Calculated properties

BaZn<sub>2</sub>Bi<sub>2</sub>(10-11) slab (P-3m1), 7.2 Å film; DFT (PBEsol); surface energy per unit area: 0.26 J m⁻²